Simulation summary

Q: What does DFT-r2SCAN give for the (001) surface of Co3GaAl2 (P4/mmm) (ending in half a plane of Ga over Co)?
A: The outward displacement of the outermost Ga atoms relative to the slab centre is -0.15 Å.